Computed values

Crystal & Symmetry & System & Theory & Result \\
\hline
gallium monoarsenide & - & (Si$_\text{Ga}$–H$_\text{i}$) defect complex & DFT-HSE06 & (0/2+) charge transition level above the VBM 0.24 eV; (0/2+) charge transition level below the CBM 1.11 eV \\
MoRu3 & Pmmn & (001) surface, ending in 2 Ru over MoRu & DFT-r2SCAN & average surface stress (f$_{xx}$ + f$_{yy}$)/2 (positive in tension) 3.0 N/m \\
HfCrC(10$\bar{1}$0) surface & #189 & outermost layer Hf, subsurface C & DFT-r2SCAN & shift of the outer Hf atoms toward the vacuum, relative to the slab midplane -0.04 Å \\
orthorhombic arsenic anhydride & - & Mn$_\text{As}$ center, site 4a at 0.12 0.03 0.28 & r2SCAN with HSE06 band edges & unpaired electron number in the q = +2 state 0.00; unpaired electron number in the q = +1 state 1; unpaired electron number in the q = 0 state 2; unpaired electron number in the q = -1 state 3 \\